{"compound": "ZrHf2C2N", "space_group": "P-3m1, trigonal", "method": "MACE-MPA-0 (machine-learned potential)", "formation enthalpy [eV per atom]": -1.30}
{"compound": "SnRuSr2O6", "space_group": "I4/m, tetragonal", "method": "MACE-MPA-0 (machine-learned potential)", "remark": "not the ground state", "min. optical phonon freq. at Γ (imag. as negative) [1/cm]": -70.83}
{"compound": "AlTi2O4", "space_group": "Fd-3m, cubic", "system": "at p = 12 GPa", "method": "GFN1-xTB (tight binding)", "calculated energy band gap [eV]": 0.00}
{"compound": "GaGeSbTe4", "space_group": "I-4m2, tetragonal", "method": "DFT-LDA", "volume per atom [Å³/atom]": 28.3}
{"compound": "B6N5As", "space_group": "Cm", "method": "GFN1-xTB (tight binding)", "speed of sound (shear waves, polycrystal) [km/s]": 7.665, "θ_D^el [K]": 1305}
{"compound": "TaHf3Se8", "system": "atomically thin sheet", "method": "DFT (PBE)", "work function φ [eV]": 5.06}
{"compound": "α-quartz SiO2", "space_group": "P3221, trigonal", "experimental value": "band gap = 9.0 eV (quartz, approximate)", "method": "PBE0@PBE", "calculated energy band gap [eV]": 8.46}
{"compound": "Ga3AlAs4", "space_group": "Cm", "method": "DFT (PBEsol)", "remark": "without LO-TO splitting", "ω_max(Γ) [1/cm]": 358}
{"compound": "Al2GaTiSb4", "space_group": "P-4m2, tetragonal", "method": "DFT (PBE)", "net magnetization [μB/atom]": 0.12}
{"compound": "Na2La2Zr3O10", "space_group": "I4/mmm", "method": "B3LYP", "calculated energy band gap [eV]": 5.34}
{"compound": "Si2P2O", "space_group": "Cmc21, orthorhombic", "method": "SevenNet-l3i5 (machine-learned potential)", "Voigt–Reuss–Hill shear modulus [GPa]": 27.32, "E_Hill [GPa]": 62.28, "polycrystalline Poisson's ratio ν (Hill average)": 0.140, "v_L (polycrystal) [km/s]": 5.169, "speed of sound (shear waves, polycrystal) [km/s]": 3.345, "θ_D^el [K]": 415.1}
{"compound": "Ga4InP3As2", "space_group": "R3m, rhombohedral", "method": "PET-OMAD-S (machine-learned potential)", "min. optical phonon freq. at Γ (imag. as negative) [1/cm]": 40.42}